DFT results

optB88-vdW//r²SCAN+rVV10 predicts that GeH4 adsorbed on amorphous SiO2 with 4.1 OH/nm² (in-plane cell area 1.45 nm²) (remark: not checked against measurements; one patch of a glass that a learned potential made; the reference surface relaxed to a lower form; the slab has a lower form) has a molecular E_ads, negative for exothermic adsorption of -0.42 eV.
transition-state theory on optB88-vdW//r²SCAN+rVV10 gives the reaction RuO4 → RuO3* + O* at a full inhibitor layer of methanethiol (bound by MeSH → CH3S* + ½ H2; 6.1 per nm²) on clean Cu(111) surface (surface cell area 1.48 nm², p = 10 Pa) (remark: not checked against measurements; with estimated vibrations) a log10 of the rate constant of the reverse reaction in s⁻¹ at 250 °C of 5.7 and a log10 of the reaction probability at 250 °C of -3.4.
DD-PBE0 on r²SCAN geometries predicts that an extra K atom in amorphous MgSiO3 (Fermi level at mid-gap) (remark: not checked against measurements; a learned potential made the glass) has a preferred charge state of 1 e.
GGA-PBEsol predicts that gadolinium and niobium co-doped ZrO2, monoclinic P21/c polymorph, 3.12% and 3.12% of cation sites respectively (zero external stress, random alloy modelled by one Zr30GdNbO64 SQS) has a mean static relative permittivity at constant strain of 21.1, a minimum principal value of the static relative permittivity tensor at fixed strain of 17.1, an intermediate principal clamped static permittivity ε^S of 22.1 and a highest principal static k value at fixed strain of 24.2.
LDA predicts that scandium-doped wurtzite AlN (41.7% of cation sites) (film orientation (0001), biaxial strain -2%, one Al28Sc20N48 SQS, switching path: uniform, via layered hexagonal) (remark: not checked against measurements) has a ΔEsw (switching barrier) of 231.1 meV per formula unit and an energy of the switched state relative to the initial state, with the dopant sites unchanged of -2.7 meV per formula unit.
HSE06-D3(BJ)//r²SCAN+rVV10 predicts that the etch step F2(g) → F (on a further Si) + F (on the site's neighbour Si and a further Si), with the surface's Si-Si parted (the first reaction of F2 near the C-Si back bond of (*Si)2CF2; once the site has reacted with 1 F2; C in place of the reacting Si atom) on fluorine-passivated Si(100)-2×1 surface with one fluorine atom on each dimer atom (A_cell = 1.18 nm²) (remark: not checked against measurements) has a reactant adsorption energy (negative if bound) of -0.04 eV and an energy change on forming the product from the separated reactants of -5.96 eV.
LC-ωPBE-D3(BJ)/SMD//B3LYP-D4 predicts that Si–Ge bond oxidation in SiH(OH)2-GeH3 (SiGe model cluster) by aqueous HO2⁻ (explicit solvation by 3 extra waters, 1 molar etchant, oxidation in more than one elementary step) (remark: this method missed its lab check; ωB97M-V's barriers for Ge and SiGe are far above those from measured etch rates) has a free energy of activation ΔG_act (25 °C, max. rise from reactants or any prior minimum) of 52.8 kJ/mol and a log10 of the reaction rate per bond in 1/s from the Eyring equation at 25 °C with 1 M etchant of 3.5.
ωB97M-V//ωB97X-D3(BJ) gives gaseous CHF=CH (name: 2-fluorovinyl radical) (remark: not checked against measurements) a first vertical ionization energy of 10.55 eV, an adiabatic ionization potential with rearrangement of the cation of 8.52 eV, a vertical EA of 0.96 eV and a vertical photodetachment energy of the anion of 2.20 eV.
LAK on r²SCAN geometries predicts that an In atom (bonded to 5 O at 2.01 to 2.33 Å) in amorphous indium gallium zinc oxide with an atomic ratio of In:Ga:Zn = 4:2:3 (non-defective cell, melt-quench realization 1) (remark: such values missed their lab check, which had only other elements; a learned potential made the glass; the sign means little, as η is near 1) has a QCC C_Q for In-115 of -272 MHz.
harmonic transition-state theory on r²SCAN+rVV10//rev-vdW-DF2 gives the elementary step CH3CH2CH* → CH3CH2C* + H* over the silicon-terminated (021) facet of C49-phase TiSi2 (axis convention a < c < b) (remark: the same calculation in rev-vdW-DF2 missed its lab check on barriers) a log10(kf/s⁻¹) at 200 °C of 6.5, a log10(kf/s⁻¹) at 300 °C of 7.7, a log10(kf/s⁻¹) at 400 °C of 8.5 and a log10 of the reverse reaction rate per site in s⁻¹ at unit coverages and 300 °C of 2.9.
transition-state theory on r²SCAN+rVV10 gives HfCl4 adsorbed on a full inhibitor layer of iodoethane (bound by EtI → C2H5* + I*; 1.7 per nm²), less one molecule per cell, on amorphous HfO2 with 6.7 OH per nm² (1.19 nm² cell) (remark: not checked against measurements; one patch of a glass that a learned potential made; with estimated vibrations) an Arrhenius activation energy Ea,des for desorption of the intact molecule, T = 250 °C of 2.49 eV, a log10(A_des / s⁻¹) for molecular desorption at 250 °C of 18.1, a log10 k_des (k_des in s⁻¹) for desorption of the intact molecule at 150 °C of -11.6, a log10 k_des (k_des in s⁻¹) for desorption of the intact molecule at 250 °C of -5.9 and a log10 k_des (k_des in s⁻¹) for desorption of the intact molecule at 350 °C of -2.1.
r²SCAN+rVV10 gives GaEt3 adsorbed on hydroxylated β-Ga2O3(010), with 5.8 terminal OH and 5.8 bridging OH per nm² (molecular adsorption, coverage 0.73 nm⁻²) a net charge of the adsorbed species by Bader partitioning of -0.04 e and a shift in the local vacuum level above the surface upon adsorption of 0.49 eV.
LAK on r²SCAN geometries gives an O atom (bonded to 2 In and 1 Ga; 3.03 Å from the defect) at interstitial H (charge -1; as a hydroxyl; nearest metals In at 2.6 Å, In at 2.6 Å, In at 3.2 Å, Ga at 3.3 Å and Zn at 3.7 Å) in amorphous indium gallium zinc oxide with an atomic ratio of In:Ga:Zn = 3:1:1 (remark: such values missed their lab check; a learned potential made the glass; metals trap two of the electrons, and in HSE06 such forms are almost never as stable as charge +1) an oxygen-17 quadrupolar coupling C_Q of 4.91 MHz.
a collision-limit estimate on ωB97M(2)//PBE0-D3(BJ) predicts that the gas-phase reaction La(acac)3 → La(acac)2 + acac (acac: acetylacetonato) (remark: not checked against measurements) has a log10 of the upper limit to the high-pressure-limit rate constant (s⁻¹) at 200 °C of -35.4, a log10 of the upper limit to the high-pressure-limit rate constant (s⁻¹) at 300 °C of -25.6 and a log10 of the upper limit to the high-pressure-limit rate constant (s⁻¹) at 400 °C of -18.7.
scalar-relativistic MP2 gives a single gas-phase pair of neutral Na and Pd atoms (lowest-energy state found, zero impact parameter, as a function of c.m. collision energy) (remark: not checked against measurements) a distance of closest approach at 1 eV of 1.888 Å, a distance of closest approach at 3 eV of 1.717 Å, a distance of closest approach at 10 eV of 1.466 Å, a distance of closest approach at 30 eV of 1.228 Å, a distance of closest approach at 100 eV of 0.962 Å and a distance of closest approach at 1000 eV of 0.4982 Å.
transition-state theory on optB88-vdW//r²SCAN+rVV10 predicts that the reaction O-[C3H9Si]* + Mo(NMe2)4 → O-Mo(NMe2)3* + [C3H9Si]NMe2 (Mo(NMe2)4 = tetrakis(dimethylamido)molybdenum) at a full inhibitor layer of (dimethylamino)trimethylsilane (bound by SiMe3(NMe2) + H* → SiC3H9* + C2H7N; 2.7 per nm²), less one molecule per cell, on amorphous Al2O3 with 7.2 OH/nm² (surface cell area 1.11 nm², p = 10 Pa) (remark: not checked against measurements; an unconfirmed saddle; one patch of a glass that a learned potential made; the slab has a lower form; with estimated vibrations) has a log k (base 10, k in s⁻¹) for the surface reaction from the adsorbed state at 250 °C of -9.1.
ωB97X-D3(BJ) predicts that gaseous Nb(NMe2)5 (name: pentakis(dimethylamido)niobium) has a zero-point energy EZP of 11.243 eV.
rev-vdW-DF2//r²SCAN+rVV10 gives the reaction Si-H* + SiH(NMe2)3 → Si-SiH(NMe2)2* + HNMe2 (ligand exchange on a hydrogen-ended surface) on Si0.5Ge0.5(100)(2×1)-H with all dimer atoms singly H-terminated (in-plane supercell area 1.22 nm²) (remark: not checked against measurements; one random arrangement of the alloy) an adsorption energy before reaction (negative if bound) of -0.55 eV, a reaction energy after desorption of the gaseous product, relative to the separated reactants of 0.08 eV and an energy of the adsorbed products relative to the separated reactants, before desorption of 0.27 eV.
rev-vdW-DF2 predicts that Al(CH3CH(CH2)CH3)(CH3CH(CH3)O) adsorbed on Al-terminated Al3Ti(110) (remark: this method missed its lab check) has a ΔEf [Al(s), CH4(g), H2O(g), H2(g) reference] of 1.97 eV.
r²SCAN+rVV10 gives the reaction Ta(NMe2)5 → TaC8H24N4* + C2H6N* (Ta(NMe2)5 = pentakis(dimethylamido)tantalum) on clean Mo(110) surface (in-plane cell area 1.12 nm²) (remark: this method missed its lab check on barriers; the saddle may be that of another motion) an apparent activation energy relative to the separated reactants of -1.27 eV.
optB88-vdW//rev-vdW-DF2 gives dissociation of adsorbed Ru(cyclo[CCHCHCHCH])(C2H5)(CO)2 into Ru(C2H5)(CO)2* and cyclo[CCHCHCHCH]* on Ru(0001) (remark: the same calculation in rev-vdW-DF2 missed its lab check; a ligand is bound by another atom than usual) an activation energy (Ea) relative to the adsorbed reactant state of 1.17 eV.
transition-state theory on rev-vdW-DF2//r²SCAN+rVV10 (no better than guessing on published processes) predicts that the initial uptake of isopropoxodimethylaluminium after the inhibitor acetic acid (100 Pa; a layer with a one-molecule gap in each cell wherever it stays) on W(110) (clean) vs. a-SiO2 (4.1 OH nm⁻²) (precursor partial pressure 10 Pa) (remark: this method missed its lab check on sticking probabilities; first steps on ideal surfaces, not a film's selectivity; one patch of a glass that a learned potential made; the reference surface relaxed to a lower form; the slab has a lower form; this approach missed its lab check on selectivity; uptake on W(110) is rough) has a base-10 logarithm of the uptake rate on W(110) relative to SiO2 at 150 °C of -24.2.
r²SCAN+rVV10 on rescaled rev-vdW-DF2 geometries gives P occupying a single Si vacancy 3.1 Å below the δ-Ni2Si(100) surface with Ni termination (crystal axes b, a, c in order of increasing length) (remark: the same calculation in rev-vdW-DF2 missed its lab check on pure metals) an energy of segregation from the corresponding site 3.5 Å deep to this site (negative if favorable) of -0.08 eV.
r²SCAN + SOC + Boltzmann transport with a constant mean free path predicts that monoclinic AgAuTe4 (P2/c) (r2SCAN-optimized geometry with lattice parameters b < a < c) (remark: the same calculation in r2SCAN missed its lab check; without dispersion, so weakly bound layers or chains may lie too far apart; its Fermi surface is small, so slight doping could change this greatly; it has a gap, or nearly one, in some functional, so may be no metal; so anisotropic that a polycrystal's value can lie far from the mean) has a directionally averaged low-field Hall coefficient R0 at T = 295 K of 204 ×10⁻¹⁰ m³/C.
RPBE gives substitutional Mn in hcp cobalt (P63/mmc) an on-site magnetic moment of the solute of -2.9 Bohr magnetons and a difference in total spin moment between the defective and perfect supercells, M(defect) − M(perfect) of -6.3 Bohr magnetons.
DD-r²SCAN gives In-site Ni in bixbyite indium oxide (Ia-3) (global-minimum configuration found for each charge state) (remark: the supercell may bias an open shell's anisotropy; not checked against measurements) a lowest principal elastic dipole moment at charge 0 (positive sign: defect expands the lattice) of -14.2 eV, a second-largest principal component of the elastic dipole tensor for charge state 0 (positive if the defect expands the lattice) of -10.1 eV and a maximum eigenvalue of the elastic dipole tensor Pij for q = 0 (positive = expansive) of -8.0 eV.
GGA-PBEsol gives Mo/Ir(111) (single adatom, 1.5% biaxial compression) (remark: not checked against measurements) a surface migration energy by the hopping mechanism, easiest direction of 0.536 eV.
r²SCAN gives an O atom (bonded to 2 In, 1 Ga and 1 Zn; 2.72 Å from the defect) at an O vacancy (charge 0; the missing O was bonded to 1 In, 1 Ga and 1 Zn; nearest metals Ga at 1.4 Å, In at 1.8 Å, Zn at 2.5 Å, In at 3.5 Å and In at 3.5 Å) in amorphous indium gallium zinc oxide with an atomic ratio of In:Ga:Zn = 1:1:4 (remark: such values missed their lab check; a learned potential made the glass) an oxygen-17 quadrupolar coupling C_Q of 2.40 MHz and an electric field gradient asymmetry parameter of 0.42.
ωB97X-D3(BJ) gives gaseous [InH3]2 (name: indium trihydride dimer) a Hirshfeld charge q(In) per atom of 0.38 e, a lowest net atomic charge on H from Hirshfeld population analysis of -0.13 e and a most positive H net atomic charge by Hirshfeld partitioning of -0.12 e.
r²SCAN+rVV10 predicts that the reaction HfCp(NMe2)3 → C11H22HfN3* + H* (by C-H scission; HfCp(NMe2)3 = (cyclopentadienyl)tris(dimethylamido)hafnium) at a full inhibitor layer of methanethiol (bound by MeSH → CH3S* + ½ H2; 8.1 per nm²) on clean W(110) surface (in-plane cell area 1.48 nm²) (remark: not checked against measurements) has an apparent activation energy relative to the separated reactants of 2.67 eV, an Ea from the adsorbed state of 3.42 eV and a shift of the transition-state energy by the inhibitor, inhibited less uninhibited surface, each at its best site of 5.89 eV.
r²SCAN-D4//ωB97X-D3(BJ) gives dissociative electron attachment to gas-phase CCl2BrI yielding Br⁻ and CCl2I (remark: not checked against measurements) a thermochemical threshold Eth(0 K) of -1.28 eV.
LDA on r²SCAN+rVV10 geometries gives (111)-oriented polar orthorhombic Hf0.5Zr0.5O2 (space group Pca2_1) between short-circuited (0001)-oriented ruthenium electrodes (6 cation planes thick, ordered alloy, hcp Ru strained to fit the film, abrupt single-domain model, polarization counted from cubic fluorite, with 1/2 O removed and 1/2 N added for each outermost cation at its top interface, polarized away from the top interface) (remark: not checked against measurements) an electron barrier shift ΔΦe at the upper interface (nonstoichiometric minus stoichiometric) of -0.11 eV.